Simulation summary

compound & symmetry & system & method & remark & result \\
\hline
YFeF6 & - & Co substituting for Fe in a sheet, 16.7% Co & HSE12 & - & valence band maximum below the vacuum level 11.04 eV \\
YHfIr2 & Immm & - & SG4 & - & atomic volume 18.1 A^3/atom \\
Ir2ZnAl & Fm-3m & (110) surface, 6.3 Å film & HISS+SOC & doubtful: it includes the strain energy of another functional's geometry & surface formation energy 2.50 J/m^2 \\
Mo$_{3}$Cu$_{4}$Al$_{4}$ & Cm & - & r2SCAN meta-GGA & - & lattice parameter a 9.073 angstrom; length of lattice vector b 3.628 angstrom; c-axis lattice parameter 9.691 angstrom \\
TiNb$_{2}$Mn$_{3}$ & P4/mmm & (1 1 0) facet, t$_{film}$ = 6.4 Å & AM05 & doubtful: it includes the strain energy of another functional's geometry & surface formation energy 3.01 J/m^2 \\
PbBrI & P-62m & - & GGA-PBEsol & - & CBM effective mass 0.25 mₑ \\
Hf$_{6}$MoAl & I4/mmm & (1 0 0) facet, t$_{film}$ = 6.8 Å & HSE06 hybrid DFT & - & electron work function 4.10 eV \\
CsRbInBiI6 & R3 & - & GGA-PBEsol & - & B$_{0}$ 13 GPa \\
ordered Hf$_{0.5}$Zr$_{0.5}$Ir$_{2}$Zn & P4/mmm & neutral vacancy on the zirconium sublattice (VZr), 32-site supercell & GGA-PBEsol & - & D(E) averaged from about 0.4 eV below to about 0.4 eV above E$_{F}$ 0.334 states/eV per atom \\
ordered Sc$_{0.25}$Al$_{0.75}$N & P3m1 & - & r2SCAN meta-GGA & - & lattice parameter a 3.195 angstrom; c-axis lattice parameter 20.57 angstrom \\
MgYCuP2 & P3m1 & - & GGA-PBEsol & - & VRH shear modulus G 50.02 GPa; E$_{Hill}$ 124.7 GPa; single-crystal elastic constant C11 176.6 GPa; single-crystal elastic constant C12 51.61 GPa; single-crystal elastic constant C13 51.90 GPa \\
aluminum sulfide & C2/m & (1 0 0) facet, t$_{film}$ = 14.9 Å & GGA-PBEsol & - & valence band maximum below the vacuum level 6.19 eV \\
Ca$_{3}$Ag$_{2}$Zn & P4/mmm & - & GGA-PBEsol & without LO-TO splitting & top zone-centre optical mode 172 1/cm \\
Mg2Zn2SnSiO8 & C2/m & - & r2SCAN meta-GGA & - & formation enthalpy -2.30 eV atom⁻¹ \\
PtTeCl$_{2}$ & P-1 & free-standing 2D crystal, 4L & r2SCAN+rVV10 & - & CBM effective mass 0.80 mₑ \\
PdAl$_{2}$ & Fm-3m & tungsten dopant on a palladium site (WPd), site fraction 1/16 & r2SCAN+SOC & doubtful & energy of substitution 4.12 eV \\